DFT results

monoclinic ZrO2, O vacancy adjacent to a substitutional Ca impurity at the Zr site, charge -1, spin 1/2, on the O site with 3 Zr at a mean 2.09 Å, about C1 symmetry, nucleus: Zr with 6 O at 2.04 to 2.26 Å, with the most spin by HSE06 (remark: not checked against measurements) → quadrupole interaction constant eQV_zz/h for zirconium-91 -48.2 MHz, EFG asymmetry parameter η 0.54